First-principles data

| Compound | System | Method | Remark | Result |
|---|---|---|---|---|
| WF6 adsorbed on β-Si3N4(0001) with 6.0 NH2 and 6.0 NH per nm² | coverage 0.67 per nm², intact | RPA+rSE@PBEsol//r2SCAN+rVV10 | not checked against measurements | E_ads (negative for stable adsorption) -0.82 eV |
| CO on Si(100)-(2×1) with each dimer atom capped by a single H | molecular adsorbate, areal density 0.85 nm⁻² | ωB97M-V//r2SCAN+rVV10 | not checked against measurements; at best metastable, as a reacted form is lower in r2SCAN+rVV10 | E_ads (negative for stable adsorption) -0.19 eV |
| NH3 adsorbed on bare monoclinic HfO2(001) | coverage 0.95 per nm², intact | HSE06-D3//r2SCAN+rVV10 | the surface is metastable, as it has a lower form | E_ads (negative for stable adsorption) -1.58 eV |
| atomic N adsorbed on amorphous Al2O3 with 7.2 F per nm² | coverage 0.90 per nm² | ωB97M-V//r2SCAN+rVV10 | not checked against measurements; one small patch, and a learned potential made the glass; the surface is metastable, as it has a lower form; a bond of the surface opens | E_ads (negative for stable adsorption) -1.81 eV; adsorption energy relative to ½ N₂ 3.20 eV |
| EtSH adsorbed on amorphous SiO2 with 2.1 OSiMe3 and 2.1 OH per nm² | molecular adsorbate, areal density 0.69 nm⁻² | ωB97M-V//r2SCAN+rVV10 | not checked against measurements; distant slab atoms move, so it may depend on the cell's size; one small patch, and a learned potential made the glass; the surface is metastable, as it has a lower form | E_ads (negative for stable adsorption) -0.52 eV |
| CH₂CHCCH adsorbed on Si-terminated IrSi(011) (axes b < a < c) | - | r2SCAN+rVV10//rev-vdW-DF2 | the same calculation in rev-vdW-DF2 missed its lab check | adsorption energy (negative values indicate binding) -3.23 eV; E_f (vs. CH₄(g), H₂(g)) 4.40 eV |
| H₂O adsorbed on the bare (0001) facet of Ru | molecular adsorbate, areal density 0.99 nm⁻² | r2SCAN+rVV10 | this method missed its lab check | E_ads (negative for stable adsorption) -0.74 eV |
| GaN(0001) with three F for every four top Ga atoms and adsorbed SiCl₄ | molecular adsorbate, areal density 0.95 nm⁻² | rev-vdW-DF2//r2SCAN+rVV10 | not checked against measurements; partly dissociated, with a bond stretched by over 18%; the slab has an unscreened polarization field; at best metastable, as a reacted form is lower in r2SCAN+rVV10; a bond of the surface opens | E_ads (negative for stable adsorption) -0.75 eV |
| MeOH adsorbed on bare Ge(100), with buckled dimers (p(2×2)) | molecular adsorbate, areal density 0.78 nm⁻² | rev-vdW-DF2//r2SCAN+rVV10 | the same calculation in r2SCAN+rVV10 missed its lab check | E_ads (negative for stable adsorption) -0.68 eV |
| dimethylamine (DMA) on clean Mo(110) | molecular adsorbate, areal density 0.89 nm⁻² | RPA@PBEsol//r2SCAN+rVV10 | not checked against measurements | E_ads (negative for stable adsorption) -1.22 eV |
| H₂ adsorbate on the silicon-terminated (111) face of CoSi₂ already covered by 13.5 additional silicon atoms per square nanometer | lateral cell area: 1.12 nm² | RPBE//rev-vdW-DF2 | the same calculation in rev-vdW-DF2 missed its lab check on clean surfaces | adsorption energy (negative values indicate binding) 0.02 eV; weakening of adsorption relative to the clean surface (positive if weaker) 0.01 eV |
| Hf(NEt2)4 adsorbed on 4H-SiC(0001), with one OH on each top Si atom | molecular adsorbate, areal density 0.56 nm⁻² | rev-vdW-DF2//r2SCAN+rVV10 | not checked against measurements; an idealized termination | E_ads (negative for stable adsorption) -0.80 eV |
| TiCl₄ on the InP(100) 2×2 reconstruction, P-dimer terminated, one H per dimer | molecular adsorbate, areal density 0.72 nm⁻² | RPBE-D3//r2SCAN+rVV10 | not checked against measurements | E_ads (negative for stable adsorption) -0.99 eV |
| CO on Si₀.₅Ge₀.₅(100) with mixed Si–Ge dimers, OH on the Si end and H on the Ge end, on alternate sides of the row | molecular adsorbate, areal density 0.82 nm⁻² | HSE06-D3//r2SCAN+rVV10 | not checked against measurements; one random arrangement of the alloy; at best metastable, as a reacted form is lower in r2SCAN+rVV10 | E_ads (negative for stable adsorption) -0.25 eV |
| AlMe3 adsorbed on bare bixbyite In2O3(111) | molecular adsorbate, areal density 0.56 nm⁻² | RPA@PBEsol//r2SCAN+rVV10 | not checked against measurements; counts from the monomer, though the vapour can be largely dimers; at best metastable, as a reacted form is lower in r2SCAN+rVV10 | E_ads (negative for stable adsorption) -2.13 eV |
| CH₂/TiN(100) adsorption system with a bare substrate | molecular adsorbate, areal density 0.86 nm⁻² | vdW-DF2 | the same calculation in r2SCAN+rVV10 missed its lab check | E_ads (negative for stable adsorption) -2.76 eV |